Q: What does LC-ωPBE-D3(BJ)/SMD//B3LYP-D4 with no outer waters give for the aqueous equilibrium [CeCl(H2O)7]²⁺ + Cl⁻ ⇌ [CeCl2(H2O)7]⁺ (remark: the same calculation in ωB97M-V/SMD missed its lab check; the method's mean absolute error on like measurements is 8.8 log units)?
A: The log10 of the complex formation constant at 25 °C is 3.3.

Q: What does transition-state theory on r2SCAN+rVV10 give for the reaction GaCl3(g) + H* → GaCl2* + HCl(g) (exchange with a surface group; the two bonds swap partners) at a surface Ge atom on H-covered Ge(001)-2×1 (2.56 nm² surface cell) (remark: not checked against measurements; a lower path may exist)?
A: The log10(rate/s⁻¹) per free site from the gas at 1 Torr, 300 °C is -0.7, the log10(rate/s⁻¹) per free site from the gas at 1 Torr, 400 °C is -0.2, the log10(rate/s⁻¹) per free site from the gas at 1 Torr, 500 °C is 0.1, the common logarithm of the rate constant in s⁻¹ for the adsorbed reactant to cross the barrier at 300 °C is 3.8, the common logarithm of the rate constant in s⁻¹ for the adsorbed reactant to cross the barrier at 400 °C is 5.2 and the common logarithm of the rate constant in s⁻¹ for the adsorbed reactant to cross the barrier at 500 °C is 6.3.

Task: estimate the ωB97X-D3(BJ) result for the reactant adduct in the vapor-phase ligand-exchange step Ni(CH₂CHCH₂)₂ + Al(CH₃)₃ → Ni(CH₂CHCH₂)(CH₃) + Al(CH₂CHCH₂)(CH₃)₂ (singlet spin state).
Answer: entropy relative to the separated reactants at 298 K and 1 bar -173.0 J/(mol K), Ni–Al bond length (additional bond between the reactants) 2.71 angstrom, Mayer bond order of the additional Ni–Al bond between the two reactants 0.16 and total Hirshfeld charge of the reactant 1 fragment 0.17 e

Task: estimate the r2SCAN-D4//ωB97X-D3(BJ) result for GaH₂I → GaH₂ + I (gas phase) (remark: not checked against measurements).
Answer: bond dissociation energy at 0 K 3.27 eV

Task: estimate the RPBE//r2SCAN+rVV10 result for the reaction H2O(g) + H* → OH* + H2(g) (exchange with a surface group; the molecule's H atom bonds to the surface group's H atom, and the rest of the molecule stays on the surface) at a surface Ga atom on otherwise clean GaN(11-20) (1.14 nm² supercell) (remark: not checked against measurements; the barrier may be largely the molecule's release from another site).
Answer: E_a (from the adsorbed state) 1.69 eV, energy of the activated complex with the isolated reactants taken as zero 0.60 eV and backward activation energy from the adsorbed product complex 0.82 eV

Task: estimate the scalar-relativistic r2SCAN result for the isolated neutral Cl–Hg diatomic system (unrestricted formalism, lowest electronic state obtained).
Answer: net number of unpaired electrons at 0.3 Å 1, net number of unpaired electrons at 0.35 Å 3, net number of unpaired electrons at 0.4 Å 3, net number of unpaired electrons at 0.45 Å 1, net number of unpaired electrons at 0.5 Å 1 and net number of unpaired electrons at 0.6 Å 1

Q: What does PBEsol ΔSCF on r2SCAN+rVV10 geometries give for a surface Ti atom (bonded to 8 Si, and to I of the adsorbate; level with the adsorbate-free surface's top heavy atom; one of 2 alike) beside intact adsorbed SiH2I2 on clean C54-TiSi₂(001) slab (adsorbed at a surface density of 0.64 × 10¹⁴ per cm²) (remark: its lab check passed, but had no case like this; the thin slab distorts; the surface is metastable, as it has a lower form; its calibration, in a metal, may not carry over; at best metastable, as a reacted form is lower)?
A: The binding energy E_b of the titanium 2p3/2 level with respect to the Fermi energy after calibration to one experimental line is 453.82 eV.

Q: What does RPBE on r2SCAN+rVV10 geometries give for single Au atom on freestanding 1T-HfSe₂ monolayer with one Se vacancy in the top Se layer (remark: the same calculation in r2SCAN+rVV10 missed its lab check)?
A: The binding energy at the most stable site, relative to the free atom (positive = bound) is 3.40 eV, the energy of the transition state for crossing the sheet, with the free atom as zero is -0.15 eV, the relative energy of the deepest site (zero: adatom on pristine sheet) is -2.82 eV and the energy at the through-sheet saddle point with respect to an adatom on the defect-free sheet is 0.43 eV.

Q: What does ωB97M(2)//PBE0-D3(BJ) give for the gas-phase reaction ZnH(iBu) → Zn + isobutane (remark: not checked against measurements)?
A: The reaction enthalpy at 298 K is -37.0 kJ mol⁻¹.

Task: estimate the rev-vdW-DF2//r2SCAN+rVV10 result for SiH2(NHtBu)2 adsorbed on hydroxylated anatase TiO2(001), with 4.7 terminal OH per nm² (coverage 0.39 per nm², reacted: its Si on 1 O, rearranged, and in the adsorbate 1 Si-H bond opened and 1 N-H bond formed) (remark: not checked against measurements; electrons probably enter the slab's conduction band, so it's sensitive to the cell and method; the real surface's reconstruction is left out; other products may be lower).
Answer: reactive adsorption energy from the gas (negative if exothermic) -1.58 eV

Task: estimate the RPBE//r2SCAN+rVV10 result for the etch step (*O)3Si(SH) + H2O(g) → (*O)3Si(OH) + H2S(g) (H2O replacing SH) on α-cristobalite SiO₂(101) surface with 4.9 single silanols/nm² (1.63 nm² surface cell) (remark: r2SCAN+rVV10 missed its lab check on barriers; a higher saddle may lie on the way).
Answer: energy barrier from the adsorbed reactants to the transition state 1.47 eV, transition-state energy minus the sum of the isolated reactant energies 1.06 eV and backward barrier from the surface-bound products 1.67 eV

Task: estimate the harmonic transition-state theory on r2SCAN+rVV10//rev-vdW-DF2 result for the reaction Al(CH3)3Cl* + Ti(CH3)Cl2* → Ti(CH3)2Cl2* + Al(CH3)2Cl* on Al-terminated γ-TiAl(110) (remark: the same calculation in rev-vdW-DF2 missed its lab check on barriers; the energy of spin polarization is rev-vdW-DF2's; the saddle is only one stage's, and another may be higher; DFT didn't follow the whole path; the slab's lower magnetic state isn't used).
Answer: lg(k_f/s⁻¹) at 200 °C, site-normalised, unit coverages 10.2, lg(k_f/s⁻¹) at 300 °C, site-normalised, unit coverages 10.6 and lg(k_f/s⁻¹) at 400 °C, site-normalised, unit coverages 10.9

Task: estimate the scalar-relativistic r2SCAN result for an isolated pair of neutral C and S atoms (lowest electronic state found, classical scattering by the repulsive part of the potential, C striking S at rest, by laboratory energy) (remark: not checked against measurements; the basis may hold a barely bound electron too tightly).
Answer: nuclear contribution to the stopping cross section at 4124 eV 250 eV Å²

Q: What does HISS give for an O vacancy with added NH near the a-HfO₂/a-In₂O₃ interface (6.5 Å into the a-In₂O₃ from interface 1) (remark: one site in one model; a lower structure may be missing; the passivant doesn't stay bonded at the defect; not checked against measurements)?
A: The defect passivation energy versus isolated N₂ and H₂ molecules, negative if exothermic, E_F at mid-gap of amorphous In₂O₃ is 0.74 eV and the passivation reaction energy (negative if exothermic) from NH₃, releasing H₂, Fermi level at mid-gap of amorphous In₂O₃ is 1.97 eV.

Task: estimate the rev-vdW-DF2 result for atomic O adsorbed on Rh(111) precovered with 10.2 O per nm² (1.57 nm² cell) (remark: this method missed its lab check on clean surfaces; the clean surface's cell may differ in width).
Answer: change in adsorption energy relative to the clean surface (positive = weaker binding) 0.93 eV

Task: estimate the HSE06 on r2SCAN+rVV10 geometries result for La-substituted wurtzite Ga₀.₇₅Sc₀.₂₅N (8.33% cation-site substitution) (zero external stress, single Ga₃₂Sc₁₂La₄N₄₈ SQS cell, concerted ferroelectric switching via layered hexagonal geometry) (remark: not checked against measurements).
Answer: energy barrier for polarization reversal 261.1 meV per formula unit

Q: What does HSE06 on r2SCAN geometries give for an O atom (bonded to 2 Ga at 1.78 Å) in amorphous Ga-Zn mixed oxide with a molar Ga-to-Zn ratio of 1:1 (melt-quench model no. 1, without defects) (remark: such values missed their lab check; a learned potential made the glass)?
A: The oxygen-17 quadrupolar coupling C_Q is -5.19 MHz.

Q: What does LAK + Boltzmann transport with a constant mean free path give for Mo₃Y₂Si₄ in P2₁/c (r2SCAN-relaxed structure, c < a < b) (remark: not checked against measurements)?
A: The transverse orbital magnetoresistance ratio averaged over three axes for field times mean free path of 100 T nm is 4.5 %, the transverse orbital magnetoresistance ratio averaged over three axes for field times mean free path of 1000 T nm is 110 %, the longitudinal orbital MR ratio [ρ(B) − ρ(0)]/ρ(0) at Bℓ = 100 T nm, three-axis mean is 2.4 % and the longitudinal orbital MR ratio [ρ(B) − ρ(0)]/ρ(0) at Bℓ = 1000 T nm, three-axis mean is 34 %.

Task: estimate the hybrid DFT (HSE06) result for a Sn substitutional on Al in α-aluminium oxide (charge 0, spin 1/2, about C3 symmetry, nucleus: Sn with 6 O at 2.07 to 2.21 Å, part of the defect and with the most spin) (remark: this charge is never the stable one).
Answer: spin density integrated over the atom's Voronoi cell 0.403 electrons, atomic s spin population ρ_s (PAW sphere) 0.497 electrons, l = 1 component of the spin population in the atom's PAW sphere 0.017 electrons, d-orbital spin population in the atom's PAW sphere 0.002 electrons and f-projected spin magnetization within the atom's PAW sphere 0.014 electrons

Q: What does harmonic transition-state theory on optB88-vdW//rev-vdW-DF2 give for CH₃CCH* → CH₃C* + CH* on Al-terminated Al₃Ti(110) (remark: the same calculation in rev-vdW-DF2 missed its lab check on barriers)?
A: The log10 k_fwd (s⁻¹) at 200 °C is 4.0, the log10 k_fwd (s⁻¹) at 300 °C is 5.6, the log10 k_fwd (s⁻¹) at 400 °C is 6.7, the 300 °C reverse rate constant per site at unit coverages, log10(k/s⁻¹) is 7.1 and the log10 of the reaction probability per gas-surface collision at 300 °C is 0.0.

Task: estimate the DD-PBE0 on HSE06 geometries result for a Te-vacancy complex (V_Si–Te_Si) in Si (elemental silicon) (charge +1, spin 1/2, about Cs symmetry, nucleus: Si with 4 Si at 2.35 to 2.36 Å, 3.83 Å from the atom with the most spin, mean of 2 alike) (remark: the isotropic part lacks core polarization).
Answer: isotropic HFCC of ²⁹Si -24.7 MHz and anisotropic ²⁹Si hyperfine constant b (A∥ = a + 2b) -4.95 MHz

Task: estimate the r2SCAN-D4/SMD//B3LYP-D4 with no outer waters result for the aqueous complexation reaction [Ga(H₂O)₆]³⁺ + I⁻ = [GaI(H₂O)₅]²⁺ + H₂O (remark: the same calculation in ωB97M-V/SMD missed its lab check; the method's mean absolute error on like measurements is 8.8 log units).
Answer: log10 of the complex formation constant at 25 °C 4.7

Task: estimate the TASK result for a Ga dangling bond (backed by three N) near the interface of Si3N4 on the polar faces of GaN (0.6 Å into the GaN from interface 1, the Ga face, (0001), of GaN against Si3N4) (remark: one site in one model; shallow levels aren't counted).
Answer: preferred charge state in the p-type limit (Fermi level at the GaN VBM) 1 e and stable charge state for the Fermi level at the GaN conduction band minimum -1 e

Task: estimate the r2SCAN+rVV10 on rescaled rev-vdW-DF2 geometries result for substitutional Ru at the Ti site 0.2 Å below the Si/Ti-terminated Ti₅Si₃(0001) surface (remark: the same calculation in rev-vdW-DF2 missed its lab check on pure metals; the slab may have a lower magnetic state).
Answer: E_sub (Ru replacing Ti, solid Ru and Ti as references) -0.03 eV and energy of segregation from the corresponding site 5.1 Å deep to this site (negative if favorable) -0.78 eV

Task: estimate the DFT (r2SCAN) result for a single O atom inserted into amorphous Ir₄₅Ta₅₅ (mean over cells, most stable site half filled in equilibrium with ideal triplet O2 gas) (remark: not checked against measurements; a site's energy may be too low, if the glass itself settled; a learned potential made the glass).
Answer: decimal logarithm of the gas-phase pressure in bar at 25 °C -115.8, decimal logarithm of the gas-phase pressure in bar at 100 °C -90.6 and decimal logarithm of the gas-phase pressure in bar at 400 °C -46.0

Q: What does r2SCAN-D4//ωB97X-D3(BJ) give for the gas-phase dissociation Ge(OMe)3 → Ge(OMe)2 + OCH3 (remark: not checked against measurements)?
A: The bond dissociation energy at 0 K is 1.51 eV.

Task: estimate the transition-state theory on r2SCAN+rVV10 result for the reaction MoO2Cl* + H2 → MoHOCl(OH)* on amorphous WO3 with 4.1 OH per nm² (a model of tungsten's native oxide), carrying the product of O-H* + MoO2Cl2 → O-MoO2Cl* + HCl (1.46 nm² cell, gas at 10 Pa) (remark: not checked against measurements; one patch of a glass that a learned potential made; the precursor's own reaction is doubtful; with estimated vibrations).
Answer: log₁₀ of the Arrhenius prefactor for the surface reaction starting from the adsorbed state, in s⁻¹, at 250 °C 9.4 and common logarithm of the forward reaction rate coefficient (per second, from the adsorbed state) at 250 °C -7.2

Q: What does HSE06-D3//r2SCAN+rVV10 give for SiH3(NMe2) adsorbed on bare wurtzite ZnO(10-10) (coverage 0.75 per nm², intact) (remark: not checked against measurements; at best metastable, as a reacted form is lower in r2SCAN+rVV10)?
A: The ΔE_ads (negative means binding) is -1.58 eV.

Q: What does B2GP-PLYP-D3(BJ)//ωB97X-D3(BJ) give for gaseous AsFCl⁻ (singlet, anion of: chlorofluoroarsenic)?
A: The ΔE(singlet → triplet) excluding zero-point energy is 0.08 eV.

Task: estimate the scalar-relativistic Hartree-Fock result for the isolated neutral Ne–Ag diatomic system (lowest electronic state obtained, classical binary collision, repulsive part of the potential only, energy in the centre-of-mass frame) (remark: not checked against measurements).
Answer: transport cross section at 100 eV 3.35 Å², transport cross section at 300 eV 1.94 Å², transport cross section at 1000 eV 0.962 Å² and transport cross section at 3000 eV 0.451 Å²

Q: What does hybrid DFT (HSE06) give for Co-doped monoclinic HfO₂ (P21/c) with Co on 6.25% of cation sites and charge-compensating vacancies on 3.12% of O sites (stress-free, Hf₃₀Co₂O₆₂ SQS supercell, one configuration) (remark: not checked against measurements)?
A: The average high-frequency dielectric constant ε_∞ is 4.21.

Q: What does r2SCAN ΔSCF give for an O atom (neighbours Ga at 1.85 Å (which has 4 O), In at 2.14 Å (5 O), In at 2.16 Å (4 O), In at 2.62 Å (6 O); 2.67 Å from the defect) at interstitial H (charge -1; as H on metal; nearest metals In at 1.9 Å, In at 1.9 Å, In at 2.9 Å, Zn at 3.3 Å and Ga at 3.4 Å) in amorphous 2:1:1 indium-gallium-zinc oxide (remark: not checked against measurements; a learned potential made the glass; usually not the lowest form at this charge; without the cell's charged background, about 0.2 eV higher per unit of positive charge)?
A: The ΔE_B(O 1s) with respect to the pristine-film O average is 0.07 eV.